Calculated properties

- Ba3CaSb2O9 (C2/c): r²SCAN mean Bader charge (Ba) 1.62 e, mean Bader charge (Ca) 1.59 e, mean Bader charge (Sb) 2.97 e, mean Bader charge (O) -1.38 e
- Cu2AgAu2Al2 (C2/m): r²SCAN elastic constant (C11) 210 GPa, elastic constant (C12) 126 GPa, elastic constant (C13) 104 GPa, elastic constant (C22) 141 GPa, elastic constant (C23) 115 GPa, elastic constant (C33) 149 GPa
- GaZnCu₄TiSc (No. 123): r²SCAN interband ε2 (3 eV) 11, interband ε2 (5 eV) 14
- TbIr2Ge2 (P4/nmm), 193Ir Mössbauer spectrum: r²SCAN mean isomer shift against Ir metal 0.17 mm/s
- RhLiRb₂H₆ (No. 164): r2SCAN shifted to the HSE06 gap refractive index at 589 nm (across c) 1.79, refractive index at 589 nm (along c) 1.85
- GaAg₃Sr₂ (No. 25): r²SCAN width of hyperbolic range 0.00 eV, mean interband ε2 from 800 to 2500 nm 32
- BaFe₂P₂O₈ (No. 1): r2SCAN+U shifted to the HSE06 gap refractive index at long wavelengths 1.77, electronic permittivity 3.15, refractive index at 589 nm 1.80, birefringence at long wavelengths 0.038, birefringence at 589 nm 0.050, Abbe number 39
- V6RuGe (Pm-3), 99Ru Mössbauer spectrum: r²SCAN isomer shift against Ru metal (Ru) 0.38 mm/s, quadrupole coupling (Ru) 0.00 mm/s